First-principles data

1. Tb3FeNi2C3 (space group Cccm): DFT (r2SCAN) density 8.22 g/cm³, states at Fermi level 0.208 per eV per atom
2. Tl2Sn2TaO5 (space group No. 14): DFT (r2SCAN) density 8.46 g/cm³, energy above competing phases 27 meV/atom, cohesive energy 5.06 eV/atom, states at Fermi level 0.12 per eV per atom
3. Au2Ga2SiO4 (space group No. 1): DFT (r2SCAN) density 8.05 g/cm³, energy above competing phases 59 meV/atom, cohesive energy 4.93 eV/atom, states at Fermi level 0.08 per eV per atom
4. MoN (space group No. 156): DFT (r2SCAN) density 9.13 g/cm³, cohesive energy 5.71 eV/atom, states at Fermi level 0.42 per eV per atom; vs observed: MoN (hexagonal): density = 9.18 g/cm³ (theoretical density)
5. Ag4RuO5 (space group No. 2): DFT (r2SCAN) density 7.50 g/cm³, energy above competing phases 16 meV/atom
6. CsCN (space group R3m): SCAN density 3.52 g/cm³; vs observed: CsCN (Pm-3m): density = 3.34 g/cm³
7. K2BaMnFe2O6 (space group I-42d): r2SCAN+U density 4.11 g/cm³, energy above competing phases 26 meV/atom
8. LaPaB8 (space group No. 136): DFT (r2SCAN) density 7.14 g/cm³, energy above competing phases 40 meV/atom, cohesive energy 6.59 eV/atom, states at Fermi level 0.35 per eV per atom
9. Hf3TiN5 (space group No. 12): DFT (r2SCAN) density 9.89 g/cm³, energy above competing phases 55 meV/atom, cohesive energy 7.14 eV/atom, states at Fermi level 0.17 per eV per atom
10. CoRhZrTe6 (space group No. 8): r2SCAN+rVV10 density 7.26 g/cm³, energy above competing phases 47 meV/atom, cohesive energy 4.06 eV/atom, states at Fermi level 0.37 per eV per atom
11. ZrNbSi2 (space group No. 2): DFT (r2SCAN) density 6.00 g/cm³, energy above competing phases 82 meV/atom, cohesive energy 6.15 eV/atom, states at Fermi level 0.42 per eV per atom
12. Ni11S24 (space group P2/m): DFT (r2SCAN) density 4.23 g/cm³, energy above competing phases 20 meV/atom, cohesive energy 3.87 eV/atom, states at Fermi level 0.12 per eV per atom
13. TaMo4C (space group P4mm): DFT (r2SCAN) density 11.24 g/cm³, energy above competing phases 13 meV/atom, cohesive energy 6.57 eV/atom, states at Fermi level 0.44 per eV per atom
14. Fe2Rh3Si (space group P4/mmm): DFT (r2SCAN) density 9.46 g/cm³, energy above competing phases 70 meV/atom, cohesive energy 5.47 eV/atom, states at Fermi level 0.48 per eV per atom
15. Ga2HfO5 (space group C2/c): DFT (r2SCAN) density 7.73 g/cm³, energy above competing phases 78 meV/atom, cohesive energy 5.93 eV/atom
16. (CH3Cl)2(Cl2) (space group No. 2): rev-vdW-DF2 density 1.62 g/cm³, energy above competing phases 169 meV/atom
17. Cd2Sc2O5 (space group No. 8): DFT (r2SCAN) density 5.61 g/cm³, energy above competing phases 42 meV/atom, cohesive energy 5.37 eV/atom
18. Ca3Ga3As4 (space group No. 164): DFT (r2SCAN) density 4.48 g/cm³, energy above competing phases 249 meV/atom, cohesive energy 3.33 eV/atom, states at Fermi level 0.29 per eV per atom
19. SiAs2S5 (space group P2/c): r2SCAN+rVV10 density 2.68 g/cm³, cohesive energy 3.63 eV/atom
20. YPtTiTe5 (space group No. 129): r2SCAN+rVV10 density 7.61 g/cm³, energy above competing phases 306 meV/atom, cohesive energy 4.16 eV/atom, states at Fermi level 0.33 per eV per atom
21. CsTe3I (space group No. 13): DFT (r2SCAN) density 4.44 g/cm³, energy above competing phases 59 meV/atom, cohesive energy 2.40 eV/atom
22. Y2MnBBi (space group No. 2): r2SCAN+rVV10 density 6.67 g/cm³, energy above competing phases 215 meV/atom, cohesive energy 4.68 eV/atom, states at Fermi level 0.46 per eV per atom
23. YTiGe (space group Pnma): DFT (PBEsol) density 5.71 g/cm³, energy above competing phases 70 meV/atom, states at Fermi level 1.07 per eV per atom
24. Co2O3 (space group No. 12): DFT (r2SCAN) density 5.72 g/cm³, energy above competing phases 96 meV/atom, cohesive energy 4.82 eV/atom; vs observed: Co2O3 (hexagonal): density = 5.18 g/cm³